Computed values

- AlFe5Ti6 (space group Immm, #71), P = 4 GPa: EAM (force field) volume 14 Å³ per atom